missing O atom with 2 H atoms added, near the boundary of amorphous Al2O3 on amorphous SiO2, 1.2 Å into the amorphous Al2O3 from interface 1 by HSE06 (remark: one site in one model; a nearby site is lower; a lower state of another sort isn't counted; includes a wider rearrangement of the stack; a lower structure may be missing; the passivant doesn't stay bonded at the defect; an unsure charge correction; not checked against measurements) => binding energy (positive if bound) relative to 2 separate atoms of interstitial H 2.1 Å into the amorphous Al2O3 (Fermi level at the VBM of amorphous Al2O3) 0.53 eV